DFT results

Calculations on Ni2RhZn2 (space group C2/m) with r²SCAN yield a density of 9.59 g/cm³, a cohesive energy of 3.69 eV/atom and a states at Fermi level of 0.705 per eV per atom.
Calculations on RbBr2F (space group P-6m2) with r²SCAN yield a density of 3.09 g/cm³ and an energy above competing phases of 25 meV/atom.
With r²SCAN, we obtain for La2Pt2InSnGe2 (space group Immm) a density of 9.47 g/cm³, an energy above competing phases of 16 meV/atom, a cohesive energy of 5.03 eV/atom and a states at Fermi level of 0.38 per eV per atom.
With r²SCAN, we obtain for Cs2Ag2SnS4 (space group P2/c) a density of 4.69 g/cm³, an energy above competing phases of -16 meV/atom and a cohesive energy of 3.29 eV/atom. In the lab, Cs2Ag2SnS4 (orthorhombic) shows a density of 4.796 g/cm³ (calculated from X-ray cell).
With r²SCAN, we obtain for Ca3PrPd4 (space group P4/mmm) a density of 6.40 g/cm³, an energy above competing phases of 21 meV/atom and a states at Fermi level of 0.31 per eV per atom.
Calculations on LuCuGa3 (space group I4mm) with r²SCAN yield a density of 8.71 g/cm³, an energy above competing phases of -8 meV/atom, a cohesive energy of 3.80 eV/atom and a states at Fermi level of 0.16 per eV per atom.
With r2SCAN+rVV10, we obtain for Cs2HfCl6 (space group Fm-3m) a density of 4.00 g/cm³, an energy above competing phases of -76 meV/atom and a cohesive energy of 4.20 eV/atom. Measurements on it find a density of 3.9 g/cm³ (single crystal).
Calculations on LuCoNi (space group Imma) with r²SCAN yield a density of 11.19 g/cm³, an energy above competing phases of 37 meV/atom, a cohesive energy of 4.88 eV/atom and a states at Fermi level of 0.73 per eV per atom.
Calculations on Li4TeI2 (space group R-3m) with r2SCAN+rVV10 yield a density of 3.47 g/cm³, an energy above competing phases of 17 meV/atom and a cohesive energy of 2.97 eV/atom.
Calculations on CuSbTe2 (space group P63mc) with r2SCAN+rVV10 yield a density of 6.53 g/cm³, an energy above competing phases of 40 meV/atom and a cohesive energy of 3.05 eV/atom.
Calculations on Rh2P (space group Fm-3m) with r²SCAN yield a density of 9.42 g/cm³, a cohesive energy of 5.60 eV/atom and a states at Fermi level of 0.303 per eV per atom. In the lab, it shows a density of 9.367 g/cm³ (x-ray).
With r²SCAN, we obtain for Tb2Ir3Si5 (space group Ibam) a density of 10.40 g/cm³, an energy above competing phases of -46 meV/atom and a states at Fermi level of 0.33 per eV per atom.
Calculations on LiSrHfPd (space group P4/nmm) with r²SCAN yield a density of 6.47 g/cm³, an energy above competing phases of 80 meV/atom and a states at Fermi level of 0.45 per eV per atom.
Calculations on BaCO3 (space group Pmmn) with r²SCAN yield a density of 4.93 g/cm³, an energy above competing phases of 47 meV/atom and a cohesive energy of 6.04 eV/atom. Experimentally, BaCO3 (witherite, Pnma) has a density of 4.2865 g/cm³.
With GGA-PBE, we obtain for γ-TiCu (space group P4/nmm) a density of 6.41 g/cm³, an energy above competing phases of -11 meV/atom, a cohesive energy of 4.55 eV/atom and a states at Fermi level of 0.63 per eV per atom. In experiments on TiCu (amorphous), the density is 6.25 g/cm³.
With GGA-PBE, we obtain for Ca2LaPt (space group Pnma) a density of 5.43 g/cm³, an energy above competing phases of 33 meV/atom, a cohesive energy of 3.99 eV/atom and a states at Fermi level of 1.23 per eV per atom.
With r2SCAN+rVV10, we obtain for KPtH (space group I4/mmm) a density of 6.78 g/cm³, a cohesive energy of 3.24 eV/atom and a states at Fermi level of 0.105 per eV per atom.
With r²SCAN, we obtain for LaNiSn (space group Pnma) a density of 7.81 g/cm³, an energy above competing phases of 3 meV/atom and a cohesive energy of 4.60 eV/atom.
Calculations on Sc2Ti2O7 (space group C2/m) with r²SCAN yield a density of 3.43 g/cm³ and a cohesive energy of 6.95 eV/atom.
Calculations on Rb2PdAs2 (space group Cmcm) with r2SCAN+rVV10 yield a density of 4.73 g/cm³, an energy above competing phases of -82 meV/atom and a cohesive energy of 3.06 eV/atom.
With r2SCAN+rVV10, we obtain for Be4GaAsTe4 (space group R3m) a density of 5.11 g/cm³, an energy above competing phases of 8 meV/atom and a cohesive energy of 3.61 eV/atom.
With r²SCAN, we obtain for PaSiSe (space group P4/nmm) a density of 8.66 g/cm³, an energy above competing phases of 56 meV/atom, a cohesive energy of 5.58 eV/atom and a states at Fermi level of 0.84 per eV per atom.
With r²SCAN, we obtain for Li2SiO3 (space group C2221) a density of 2.57 g/cm³, an energy above competing phases of 34 meV/atom and a cohesive energy of 5.42 eV/atom. As measured, Li2SiO3 (Cmc21) has a density of 2.52 g/cm³.
Calculations on chalcopyrite CuGaS2 with r²SCAN yield a density of 4.41 g/cm³, an energy above competing phases of -79 meV/atom and a cohesive energy of 3.87 eV/atom. Measurements on it find a density of 4.4 g/cm³ (gallite, calculated from lattice constants, X-ray cell).
Calculations on ThP2S6 (space group P42/m) with r²SCAN yield a density of 3.31 g/cm³, an energy above competing phases of -30 meV/atom and a cohesive energy of 4.39 eV/atom.
Calculations on NaLaS2 (space group R-3m) with GGA-PBEsol yield a density of 3.78 g/cm³.
Calculations on LaCuO2 (space group P63/mmc) with r²SCAN yield a density of 5.38 g/cm³, an energy above competing phases of 19 meV/atom and a cohesive energy of 5.87 eV/atom.
Calculations on AlReO4 (space group C2/m) with GGA-PBE yield a density of 7.68 g/cm³, an energy above competing phases of 28 meV/atom, a cohesive energy of 6.10 eV/atom and a states at Fermi level of 0.24 per eV per atom.
With r²SCAN, we obtain for PrPt6B2 (space group R-3m) a density of 15.72 g/cm³ and a states at Fermi level of 0.339 per eV per atom.
With r2SCAN+rVV10, we obtain for Sr2TeCl2 (space group P-3m1) a density of 3.93 g/cm³, an energy above competing phases of 16 meV/atom and a cohesive energy of 4.36 eV/atom.
Calculations on PtBi2 (space group P31m) with r2SCAN+rVV10 yield a density of 13.05 g/cm³, an energy above competing phases of 51 meV/atom, a cohesive energy of 3.96 eV/atom and a states at Fermi level of 0.30 per eV per atom. When PtBi2 (pyrite, Pa-3) is measured, the density is 13.526 g/cm³ (298 K).
With GGA-PBE, we obtain for CsNi2Si2 (space group I4/mmm) a density of 4.49 g/cm³, an energy above competing phases of 250 meV/atom, a cohesive energy of 4.02 eV/atom and a states at Fermi level of 0.54 per eV per atom.